TiNbRh₆Ga₄ (space group Cmmm, orthorhombic) | hybrid DFT (HSE06) | electronic density of states near the Fermi level (within about 0.4 eV): 0.320 states/eV per atom
Mg3Cd2ZnO6 (space group P3m1) | AM05 | calculated energy gap: 0.24 eV
C₁₈H₁₂Br₄ (space group P1̄, triclinic) | rVV10 | Hill shear modulus: 3.80 GPa | Young's modulus (Voigt–Reuss–Hill average): 10.37 GPa | ν_H: 0.364
Mg₃HfTi₂Ag₆ (space group Cmmm, orthorhombic), +2% strain along [100], no Poisson relaxation | hybrid DFT (HSE06) | calculated energy gap: 0.00 eV
Mn₃As₂O₈ (space group P1̄, triclinic) | hybrid DFT (HSE06) (remark: not the ground state) | largest on-site spin moment: 4.379 μ_B
In₂Ga₂P₃As (space group Pm, monoclinic), +0.75% equibiaxial strain in (001) | HSE06@PBE | calculated lowest direct bandgap: 0.904 eV
TiMo₂TaTe₈ (space group P6̄m2, hexagonal) | vdW-DF3-opt1 | electronic density of states near the Fermi level (within about 0.4 eV): 0.434 states/eV per atom
C₅FeO₅ (space group C2/c, monoclinic), +2% equibiaxial strain in (001), other strain components zero | DFT-LDA (remark: doubtful) | direction-averaged hole mass m_h (harmonic mean): 7.518 m0